{"formula": "Co2Al3", "sg": "P-3m1", "xc": "PET-OMat-S (machine-learned potential)", "remark": "without LO-TO splitting", "ω_max(Γ) [cm^-1]": 375}
{"formula": "CaLaInSn intermetallic", "sg": "Amm2", "xc": "PET-MAD-S 1.6 (machine-learned potential)", "remark": "without LO-TO splitting", "ω_max(Γ) [cm^-1]": 158}
{"formula": "ReFeCoGe (rhenium iron cobalt germanide)", "sg": "F4̄3m", "xc": "HISS", "remark": "without LO-TO splitting", "ω_max(Γ) [cm^-1]": 235}
{"formula": "CoMoSe₄ (cobalt molybdenum selenide)", "sg": "P2/c", "xc": "PET-OMat-S (machine-learned potential)", "remark": "without LO-TO splitting", "ω_max(Γ) [cm^-1]": 277}
{"formula": "FeCoNi₁₄ intermetallic", "sg": "Amm2", "xc": "MACE-MPA-0 (machine-learned potential)", "remark": "without LO-TO splitting", "ω_max(Γ) [cm^-1]": 281}
{"formula": "La₂Pt₃Pd₄ intermetallic", "sg": "Fmmm", "xc": "MACE-MPA-0 (machine-learned potential)", "remark": "without LO-TO splitting", "ω_max(Γ) [cm^-1]": 203}
{"formula": "Ti₂Co₄GaAl intermetallic", "sg": "P4/mmm", "xc": "MACE-MPA-0 (machine-learned potential)", "remark": "without LO-TO splitting", "ω_max(Γ) [cm^-1]": 351}
{"formula": "Y₂PN₂", "sg": "I4/mmm", "xc": "PBEsol", "remark": "without LO-TO splitting", "ω_max(Γ) [cm^-1]": 529}
{"formula": "Pd3Si", "sg": "Pm-3m", "xc": "PBEsol", "remark": "without LO-TO splitting", "ω_max(Γ) [cm^-1]": 249}
{"formula": "Sr2ScAuO6", "sg": "Fm-3m", "xc": "SevenNet-l3i5 (machine-learned potential)", "remark": "without LO-TO splitting", "ω_max(Γ) [cm^-1]": 730}
{"formula": "CaSrSc₄O₈ (calcium strontium scandium oxide)", "sg": "P3̄1m", "xc": "MACE-MPA-0 (machine-learned potential)", "remark": "without LO-TO splitting", "ω_max(Γ) [cm^-1]": 800}
{"formula": "Ir₄Rh₄Zn₄MgAl₃", "sg": "P4̄2m", "xc": "PET-OMAD-S (machine-learned potential)", "remark": "without LO-TO splitting", "ω_max(Γ) [cm^-1]": 367}